Calculated properties

Formula & Symmetry & Case & experiment & Functional & Remark & Result \\
\hline
Ni$_2$CuSn (100) surface & Ama2 & 6.5-Å-thick slab & - & PBE & - & ⟨d$_{NN}$⟩ 2.575 Å; geometric slab thickness excluding atomic radii 4.711 Å; shortest interatomic distance d$_{min}$ 2.524 Å \\
WMo$_2$S$_3$Se$_3$ & Cm & - & - & PET-OMat-S (machine-learned potential) & doubtful: it includes the strain energy of another functional's geometry & formation energy per atom -0.7 eV/atom \\
ordered Zr$_{0.5}$Ti$_{0.5}$Si$_2$ & F222 & neutral Zr vacancy, supercell size: 36 atoms & - & PBE & - & electronic DOS in a window of about ±0.4 eV centered on the Fermi energy 0.428 states/eV per atom \\
MoB2 & P63/mmc & N substituting for B (site 2 of 3), 1 in 32 & - & PBE & - & electronic DOS in a window of about ±0.4 eV centered on the Fermi energy 0.352 states/eV per atom \\
ordered GaP$_{0.75}$As$_{0.25}$ & Cm & - & - & PBE & - & lattice parameter a 13.04 Å; lattice constant b 3.936 Å; cell length c 6.812 Å; lattice angle β of the conventional cell 100.1 deg \\
1T-HfSe2 & P-3m1 & - & - & PBE+D3(BJ) & - & average volume per atom 24 Å³ per atom \\
CsRbSnI6 & F-43m & - & - & PBEsol & doubtful & Hill shear modulus 3.12 GPa; Young's modulus E in the Hill approximation 8.61 GPa; Poisson's ratio (Voigt–Reuss–Hill average) 0.380 \\
α-iron & - & - & shear modulus 82 GPa (α bcc), Young's modulus 210 GPa (99% Fe), C11 242 GPa (bcc, extrapolated to 0 K), C12 136 GPa (single crystal, 300 K), C44 116.5 GPa (single crystal, 298 K, adiabatic), Poisson's ratio 0.29 (α, bcc) & r2SCAN & doubtful & Hill shear modulus 64.78 GPa; Young's modulus E in the Hill approximation 173.0 GPa; elastic constant C$_{11}$ 223.1 GPa; elastic constant C$_{12}$ 151.8 GPa; elastic constant C$_{44}$ 96.51 GPa; Poisson's ratio (Voigt–Reuss–Hill average) 0.336 \\
antifluorite magnesium germanide & Fm-3m & neutral Ge-on-Mg antisite defect, supercell size: 24 atoms, chemical potential limit: Ge-rich & - & WC & - & defect formation energy 0.7 eV \\
ordered Ta$_{0.5}$Nb$_{0.5}$C (11-20) surface & P-6m2 & 6.0-Å-thick slab & - & PBE & doubtful: it includes the strain energy of another functional's geometry & surface formation energy 2.6 J/m2 \\
ordered SrZr$_{0.5}$Ti$_{0.5}$O$_3$ (100) surface & I4/m & 5.7-Å-thick slab & - & PBE & - & E$_{vac}$ − E$_{VBM}$ 5.4 eV \\
ordered MgSn$_{0.5}$Si$_{0.5}$N$_2$ & I-4 & - & - & PBEsol & - & θ$_D$ from the mean sound velocity 610.3 K \\
ordered Ga$_{0.6}$Al$_{0.4}$P (11-20) surface & R3m & 3.9-Å-thick slab & - & PBEsol & - & calculated direct band gap 2.074 eV \\
ordered GaAs$_{0.5}$Sb$_{0.5}$ & R3m & neutral Sb-on-Ga antisite defect (next to 4 As), 32-atom supercell, referenced to the pure elements & - & PET-OMat-S (machine-learned potential) & - & defect formation energy 1.6 eV \\
TaNb$_2$N$_3$ & P-6m2 & neutral Nb-on-Ta antisite defect, supercell size: 24 atoms & - & PBE & - & electronic DOS in a window of about ±0.4 eV centered on the Fermi energy 0.111 states/eV per atom \\
Cs$_4$Au$_7$Sn$_2$ & R-3m & substitutional Al on the Sn site, 1 out of 4 & - & MACE-MPA-0 (machine-learned potential) & - & ΔE$_{sub}$ 0.0 eV \\
Lu$_2$Pd$_2$In (100) surface & P4/mbm & 7.5-Å-thick slab & - & PET-OMat-S (machine-learned potential) & - & surface formation energy 1.2 J/m2 \\
CrCTe & Pmn2$_1$ & - & - & PBE+rVV10L & doubtful: it includes the strain energy of another functional's geometry & formation energy per atom 0.6 eV/atom \\
Al$_2$AsN & Cm & substitutional Sn on the Al site (site 3 of 4), 1 out of 16 & - & PBEsol & - & electronic DOS in a window of about ±0.4 eV centered on the Fermi energy 0.113 states/eV per atom \\
TiSeS & P-3m1 & neutral Ti vacancy (next to 6 Se), 24-atom cell & - & GFN1-xTB (tight binding) & doubtful: it relaxed to a cell whose proportions differ from the given one's by over 8% & electronic DOS in a window of about ±0.4 eV centered on the Fermi energy 0.950 states/eV per atom \\
SnPt$_2$S$_2$Te$_2$Se$_2$ & - & nanosheet & - & r2SCAN & - & mixing enthalpy ΔH$_{mix}$ with respect to SnPt$_2$S$_2$Se$_4$ and SnPt$_2$S$_2$Te$_4$ in the same 2D structure 2.954 meV/atom \\
Ni2CuAl3 & P4mm & Mn substituting for Ni (next to 9 Al, 1 Cu and 4 Ni), 1 in 8 & - & PBEsol & - & electronic DOS in a window of about ±0.4 eV centered on the Fermi energy 0.434 states/eV per atom; near-E$_F$ spin polarization -0.45 %; total spin moment m$_s$ of the cell 0.894 μB; maximum atom-resolved spin moment 0.777 μB \\
AgNiCuAl & P4mm & - & - & PBEsol & - & average volume per atom 13 Å³ per atom \\
ruthenium & - & (0001)-cut slab, roughly 13 angstroms thick & - & PBEsol & - & E$_{vac}$ − E$_F$ 5.1 eV \\